Sr2InBiN in P4/mmm, no. 123 was studied in r2SCAN+rVV10 (remark: metallic, and in good metals electrons carry most of the heat), where its K/μ equals 1.42, its longitudinal sound velocity v_L equals 3.97 km/s, its transverse elastic wave velocity v_t equals 2.39 km/s, its average sound velocity equals 2.64 km/s, its Debye temperature equals 266 K and its κ_ph,min equals 0.56 W m⁻¹ K⁻¹.

ordered LaIn0.5Ga0.5 in P4/mmm, no. 123 was studied in r2SCAN (remark: metallic, and in good metals electrons carry most of the heat), where its K/μ equals 2.19, its longitudinal sound velocity v_L equals 3.59 km/s, its transverse elastic wave velocity v_t equals 1.91 km/s, its average sound velocity equals 2.14 km/s, its Debye temperature equals 207 K and its κ_ph,min equals 0.44 W m⁻¹ K⁻¹.

Mg2CrWO6 in P1, no. 1 was studied in r2SCAN+U, where its K/μ equals 1.95, its longitudinal sound velocity v_L equals 7.35 km/s, its transverse elastic wave velocity v_t equals 4.06 km/s, its average sound velocity equals 4.52 km/s, its Debye temperature equals 618 K and its κ_ph,min equals 1.8 W m⁻¹ K⁻¹.

ZrPdGe in Pnma, no. 62 was studied in r2SCAN (remark: metallic, and in good metals electrons carry most of the heat), where its K/μ equals 1.95, its longitudinal sound velocity v_L equals 5.57 km/s, its transverse elastic wave velocity v_t equals 3.08 km/s, its average sound velocity equals 3.43 km/s, its Debye temperature equals 396 K and its κ_ph,min equals 0.98 W m⁻¹ K⁻¹.